First-principles data

According to ωB97M-V/SMD//B3LYP-D4, the second intermediate in the aqueous cleavage of the Si-Si bond of Si(AsH2)(SiH3)(OH)-SiH3 (a cluster model of silicon with arsenic) by OH⁻ (3 further explicit waters, etchant at 1 mol/L, associative path; at this point: with the bond broken and a new group on the center) has an intrinsic atomic orbital charge on the central Si of 1.15 e and an intrinsic atomic orbital charge on the leaving Si of -0.26 e.